Within LAK on r²SCAN geometries, an In atom (bonded to 5 O at 2.08 to 2.20 Å) in amorphous indium gallium zinc oxide with an atomic ratio of In:Ga:Zn = 1:4:1 (defect-free, melt-quenched sample 2) (remark: such values missed their lab check, which had only other elements; a learned potential made the glass) is found to have a quadrupole coupling C_Q of ¹¹⁵In of 88 MHz.

An In atom (bonded to 6 O; 3.88 Å from the defect) at an O vacancy holding two H (charge +2; as one H on metal and a hydroxyl; the missing O was bonded to 2 In and 2 Zn; nearest metals In at 2.0 Å, Zn at 2.1 Å, In at 2.7 Å, Zn at 3.3 Å and Zn at 3.4 Å) in amorphous In-Zn oxide (In:Zn = 2:1) was studied in DFT-r2SCAN (remark: such values missed their lab check, which had only other elements; a learned potential made the glass), where its quadrupole coupling C_Q of ¹¹⁵In equals 286 MHz and its field-gradient asymmetry η equals 0.59.

Within DFT-r2SCAN, an In atom (bonded to 6 O; 2.67 Å from the defect) at interstitial H (charge +1; as a hydroxyl; nearest metals Zn at 2.5 Å, In at 2.7 Å, In at 2.7 Å, In at 2.7 Å and Zn at 2.9 Å) in amorphous indium gallium zinc oxide with an atomic ratio of In:Ga:Zn = 2:1:3 (remark: such values missed their lab check, which had only other elements; a learned potential made the glass; includes a lasting rearrangement of the glass) is found to have a quadrupole coupling C_Q of ¹¹⁵In of -378 MHz and a field-gradient asymmetry η of 0.24.

Within HSE06 on r²SCAN geometries, an In atom (bonded to 6 O at 2.10 to 2.30 Å) in amorphous In-Ga-Zn oxide (In:Ga:Zn = 1:3:2) (defect-free, quenched sample 5) (remark: such values missed their lab check, which had only other elements; a learned potential made the glass) is found to have a quadrupole coupling C_Q of ¹¹⁵In of -155 MHz.

An In atom (bonded to 5 O; to 6 O without the defect; 2.46 Å from the defect) at interstitial H (charge +1; as a hydroxyl; nearest metals In at 2.5 Å, Ga at 2.6 Å, In at 2.7 Å, In at 2.7 Å and In at 2.8 Å) in amorphous indium gallium zinc oxide with an atomic ratio of In:Ga:Zn = 3:1:1 was studied in DFT-r2SCAN (remark: such values missed their lab check, which had only other elements; a learned potential made the glass), where its quadrupole coupling C_Q of ¹¹⁵In equals 277 MHz and its field-gradient asymmetry η equals 0.50.

An In atom (bonded to 6 O; 3.22 Å from the defect) at interstitial H (charge -1; as a hydroxyl; nearest metals Ga at 2.4 Å, Ga at 2.4 Å, Zn at 2.6 Å, Zn at 3.1 Å and Zn at 3.1 Å) in amorphous form of InGaZnO₄ was studied in DFT-r2SCAN (remark: such values missed their lab check, which had only other elements; a learned potential made the glass; metals trap two of the electrons, and in HSE06 such forms are almost never as stable as charge +1; includes a lasting rearrangement of the glass; the sign means little, as η is near 1), where its quadrupole coupling C_Q of ¹¹⁵In equals 162 MHz and its field-gradient asymmetry η equals 0.92.

An In atom (bonded to 6 O; 3.72 Å from the defect) at an O vacancy holding one H (charge +1; as H on metal; the missing O was bonded to 4 Zn; nearest metals Zn at 1.7 Å, Zn at 2.0 Å, Zn at 2.4 Å, Zn at 2.6 Å and Zn at 3.4 Å) in a-InZnO (In:Zn = 1:3) was studied in LAK on r²SCAN geometries (remark: such values missed their lab check, which had only other elements; a learned potential made the glass; includes a lasting rearrangement of the glass), where its quadrupole coupling C_Q of ¹¹⁵In equals -127 MHz.

Within DFT-r2SCAN, an In atom (bonded to 6 O at 2.09 to 2.25 Å) in amorphous form of In₂O₃ (defect-free, melt-quenched sample 3) (remark: such values missed their lab check, which had only other elements; a learned potential made the glass; the sign means little, as η is near 1) is found to have a quadrupole coupling C_Q of ¹¹⁵In of 210 MHz and a field-gradient asymmetry η of 0.98.

Within HSE06 on r²SCAN geometries, an In atom (bonded to 6 O; 3.85 Å from the defect) at an O vacancy holding one H (charge +1; as H on metal; the missing O was bonded to 2 In and 2 Ga; nearest metals Ga at 2.0 Å, In at 2.1 Å, Ga at 2.3 Å, In at 2.7 Å and Ga at 3.3 Å) in a-InGaO (In:Ga = 3:1) (remark: such values missed their lab check, which had only other elements; a learned potential made the glass) is found to have a quadrupole coupling C_Q of ¹¹⁵In of -131 MHz.

An In atom (bonded to 5 O at 2.05 to 2.40 Å) in amorphous indium gallium zinc oxide with an atomic ratio of In:Ga:Zn = 3:2:1 (defect-free, melt-quenched sample 1) was studied in r²SCAN with semicore states (remark: such values missed their lab check, which had only other elements; a learned potential made the glass), where its quadrupole coupling C_Q of ¹¹⁵In equals 197 MHz.

Within r²SCAN with semicore states, an In atom (bonded to 6 O at 2.09 to 2.45 Å) in amorphous In-Ga-Zn oxide (In:Ga:Zn = 4:2:3) (defect-free, quenched sample 2) (remark: such values missed their lab check, which had only other elements; a learned potential made the glass) is found to have a quadrupole coupling C_Q of ¹¹⁵In of 218 MHz.

Within LAK on r²SCAN geometries, an In atom (bonded to 5 O; to 6 O without the defect; 2.45 Å from the defect) at an O vacancy holding two H (charge +2; as one H on metal and a hydroxyl; the missing O was bonded to 2 In and 2 Zn; nearest metals Zn at 1.8 Å, In at 2.1 Å, In at 2.4 Å, Zn at 3.0 Å and Ga at 3.4 Å) in amorphous indium gallium zinc oxide with an atomic ratio of In:Ga:Zn = 1:1:2 (remark: such values missed their lab check, which had only other elements; a learned potential made the glass) is found to have a quadrupole coupling C_Q of ¹¹⁵In of -239 MHz.

Within LAK on r²SCAN geometries, an In atom (bonded to 5 O and 1 H; to 5 O without the defect; 2.29 Å from the defect) at interstitial H (charge -1; as H on metal; nearest metals In at 2.0 Å, In at 2.1 Å, In at 2.3 Å, Zn at 2.8 Å and Ga at 3.4 Å) in amorphous indium gallium zinc oxide with an atomic ratio of In:Ga:Zn = 5:1:3 (remark: such values missed their lab check, which had only other elements; a learned potential made the glass; usually not the lowest form at this charge) is found to have a quadrupole coupling C_Q of ¹¹⁵In of -156 MHz.

An In atom (bonded to 6 O; to 5 O without the defect; 2.94 Å from the defect) at an O vacancy holding one H (charge +1; as H on metal; the missing O was bonded to 3 In; nearest metals In at 2.1 Å, In at 2.3 Å, In at 2.6 Å, In at 2.9 Å and In at 3.3 Å) in amorphous indium gallium zinc oxide with an atomic ratio of In:Ga:Zn = 5:1:6 was studied in DFT-r2SCAN (remark: such values missed their lab check, which had only other elements; a learned potential made the glass), where its quadrupole coupling C_Q of ¹¹⁵In equals -197 MHz and its field-gradient asymmetry η equals 0.35.

Within DFT-r2SCAN, an In atom (bonded to 6 O; 3.44 Å from the defect) at an O vacancy holding one H (charge +1; as H on metal; the missing O was bonded to 3 In; nearest metals In at 2.1 Å, In at 2.2 Å, In at 2.3 Å, In at 3.5 Å and In at 3.8 Å) in amorphous indium gallium zinc oxide with an atomic ratio of In:Ga:Zn = 10:1:1 (remark: such values missed their lab check, which had only other elements; a learned potential made the glass) is found to have a quadrupole coupling C_Q of ¹¹⁵In of -68 MHz and a field-gradient asymmetry η of 0.47.

Within HSE06 on r²SCAN geometries, an In atom (bonded to 4 O; to 5 O without the defect; 2.66 Å from the defect) at an O vacancy holding one H (charge +1; as H on metal; the missing O was bonded to 1 In, 1 Ga and 1 Zn; nearest metals Ga at 2.0 Å, Zn at 2.3 Å, In at 2.7 Å, Zn at 3.3 Å and Zn at 3.5 Å) in amorphous indium gallium zinc oxide with an atomic ratio of In:Ga:Zn = 1:3:6 (remark: such values missed their lab check, which had only other elements; a learned potential made the glass; includes a lasting rearrangement of the glass) is found to have a quadrupole coupling C_Q of ¹¹⁵In of 630 MHz.

An In atom (bonded to 6 O at 2.11 to 2.54 Å) in a-InZnO (In:Zn = 1:1) (defect-free, melt-quenched sample 1) was studied in LAK on r²SCAN geometries (remark: such values missed their lab check, which had only other elements; a learned potential made the glass), where its quadrupole coupling C_Q of ¹¹⁵In equals 247 MHz.

An In atom (bonded to 6 O at 2.06 to 2.41 Å) in amorphous indium gallium zinc oxide with an atomic ratio of In:Ga:Zn = 3:1:2 (defect-free, melt-quenched sample 1) was studied in LAK on r²SCAN geometries (remark: such values missed their lab check, which had only other elements; a learned potential made the glass), where its quadrupole coupling C_Q of ¹¹⁵In equals 260 MHz.

An In atom (bonded to 5 O at 2.05 to 2.19 Å) in amorphous indium gallium zinc oxide with an atomic ratio of In:Ga:Zn = 4:1:1 (defect-free, melt-quenched sample 3) was studied in DFT-r2SCAN (remark: such values missed their lab check, which had only other elements; a learned potential made the glass), where its quadrupole coupling C_Q of ¹¹⁵In equals -184 MHz and its field-gradient asymmetry η equals 0.79.

An In atom (bonded to 5 O at 2.12 to 2.24 Å) in a-InZnO (In:Zn = 1:5) (defect-free, melt-quenched sample 1) was studied in HSE06 on r²SCAN geometries (remark: such values missed their lab check, which had only other elements; a learned potential made the glass), where its quadrupole coupling C_Q of ¹¹⁵In equals -167 MHz.

An In atom (bonded to 5 O at 2.06 to 2.24 Å) in amorphous In-Ga oxide (In:Ga = 1:2) (defect-free, quenched sample 2) was studied in HSE06 on r²SCAN geometries (remark: such values missed their lab check, which had only other elements; a learned potential made the glass), where its quadrupole coupling C_Q of ¹¹⁵In equals 122 MHz.

An In atom (bonded to 5 O; 3.85 Å from the defect) at interstitial H (charge +1; as a hydroxyl; nearest metals In at 2.4 Å, In at 2.5 Å, Ga at 2.6 Å, In at 2.8 Å and In at 3.0 Å) in amorphous indium gallium zinc oxide with an atomic ratio of In:Ga:Zn = 2:1:1 was studied in LAK on r²SCAN geometries (remark: such values missed their lab check, which had only other elements; a learned potential made the glass), where its quadrupole coupling C_Q of ¹¹⁵In equals 260 MHz.

An In atom (bonded to 5 O; to 6 O without the defect; 2.80 Å from the defect) at an O vacancy holding one H (charge -1; as H on metal; the missing O was bonded to 1 In, 2 Ga and 1 Zn; nearest metals Zn at 1.5 Å, Ga at 1.8 Å, Ga at 2.1 Å, Zn at 2.6 Å and In at 3.6 Å) in amorphous indium gallium zinc oxide with an atomic ratio of In:Ga:Zn = 2:3:1 was studied in HSE06 on r²SCAN geometries (remark: such values missed their lab check, which had only other elements; a learned potential made the glass; metals trap two of the electrons, and in HSE06 such forms are almost never as stable as charge +1), where its quadrupole coupling C_Q of ¹¹⁵In equals 173 MHz.

An In atom (bonded to 6 O; 3.07 Å from the defect) at interstitial H (charge +1; as a hydroxyl; nearest metals Zn at 2.4 Å, Zn at 2.4 Å, Zn at 2.5 Å, Zn at 2.7 Å and Zn at 2.8 Å) in amorphous indium gallium zinc oxide with an atomic ratio of In:Ga:Zn = 1:1:4 was studied in HSE06 on r²SCAN geometries (remark: such values missed their lab check, which had only other elements; a learned potential made the glass), where its quadrupole coupling C_Q of ¹¹⁵In equals 295 MHz.

An In atom (bonded to 5 O; 2.71 Å from the defect) at interstitial H (charge +1; as a hydroxyl; nearest metals Zn at 2.5 Å, In at 2.5 Å, In at 2.7 Å, In at 2.7 Å and In at 2.8 Å) in a-InZnO (In:Zn = 1:2) was studied in HSE06 on r²SCAN geometries (remark: such values missed their lab check, which had only other elements; a learned potential made the glass), where its quadrupole coupling C_Q of ¹¹⁵In equals 224 MHz.